Task: estimate the r²SCAN+D3(BJ)-ATM result for Mg3Zn4S5Se2 (R3m).
Answer: calculated largest eigenvalue gap in the neighborhood of the Fermi level 2.455 eV and calculated HOMO-LUMO energy gap ΔEHL 2.455 eV

Task: estimate the hybrid DFT (HSE06) result for 6H-zinc sulfide.
Answer: calculated largest eigenvalue gap in the neighborhood of the Fermi level 3.428 eV and calculated HOMO-LUMO energy gap ΔEHL 3.428 eV
In experiments on it, the band gap is 3.84 eV (6H).